Calculated properties

formula & theory & remark & electron barrier [eV] & hole barrier [eV] \\
\hline
orthorhombic SrSn(010)/cubic ZnSe(110) Schottky contact & r²SCAN+rVV10 with HSE06 band edges & this method failed a lab check: a barrier's change between two metals on one substrate & 0.351 & 1.99 \\